Simulation summary

Calculations on the yttrium aluminum nitride Y₂AlN₃ (Immm) (under biaxial strain of +0.8% in the (010) plane) with r2SCAN yield a lattice constant a of 3.277 Å, a lattice constant b of 4.786 Å, a lattice constant c of 9.847 Å, a density of 5.307 g/cm³, a mean distance to the nearest neighbour of 2.249 Å and a shortest distance from N to its first shell of neighbours of 2.190 Å.
Calculations on In₃Al₃Sb₂As₄ (P3m1) (at 2 GPa) with MS0 yield a volume of 27 Å³ per atom.
Calculations on Cu2CdPbS2Se2 (Fmm2) with SevenNet-l3i5 (machine-learned potential) yield a lowest optical phonon at the zone centre (negative if imaginary) of 42.06 cm⁻¹.
With revPBE0, we obtain for chalcopyrite ZnGeSb2 (I-42d) a calculated smallest direct gap of 1.003 eV.
With r2SCAN+D3(BJ), we obtain for the potassium gold silver sulfide K₂AuAgS₂ (C2/m) (remark: without LO-TO splitting) a highest zone-center phonon frequency of 352 cm⁻¹.
Calculations on the Hf-Mn-Fe compound Hf₂Mn₃Fe (R3̄m) with optB86b-vdW yield a net magnetic moment of 0.5 μB per atom.
Calculations on the Sr-Mg-Al compound SrMgAl₄ (P6/mmm) (-1% strain applied along the [112̄0] axis) with vdW-DF-cx (remark: doubtful: the k-mesh, or the interpolation on it, may be too coarse) yield a volume of 22 Å³ per atom.
Calculations on KAgZn₃S₂O₂ (Cm) with r2SCAN yield a highest zone-centre vibration of the computed cell of 553.8 cm⁻¹.